DFT results

| crystal | symmetry | system | method | result |
|---|---|---|---|---|
| HfBi | P4/nmm, no. 129 | - | r2SCAN | K0 30 GPa |
| Ta2PtAl3 | P63/mmc | - | r2SCAN, from the Fermi surface | ⟨ħω_p⟩ 3.05 eV |
| BeB₂C₂ | Pmmn, no. 59 | - | r2SCAN | density 2.33 g/cc; cohesive energy 6.43 eV/atom |
| LaAg₂AlS₄ | I222, no. 23 | - | HSE06 | theoretical electronic band gap 1.1 eV |
| Pd₁₇Se₂ | Amm2, no. 38 | - | r2SCAN | formation enthalpy -0.1 eV/atom |
| Zr₂Fe₂GeSi | Pmc2₁, no. 26 | - | r2SCAN | K0 144 GPa |
| Mg2Sn3Se8 | P213 | - | HSE06 | theoretical minimum direct band gap 1.54 eV |
| AcTaO₄ | I4₁/a, no. 88 | - | HSE06 | theoretical electronic band gap 6.6 eV |
| YCuSb | P-6m2 | (10-13) surface | r2SCAN | γ_surf 1.2 J m-2 |
| Ir₂Te₃Se₃ | Pmn2₁, no. 31 | - | r2SCAN+rVV10 | formation enthalpy -0.3 eV/atom |
| GdIn₃₁O₄₈ | R3̄, no. 148 | - | r2SCAN | formation enthalpy -1.9 eV/atom |
| HgCd₃O₄ | Pmn2₁, no. 31 | - | HSE06 | theoretical electronic band gap 0.6 eV |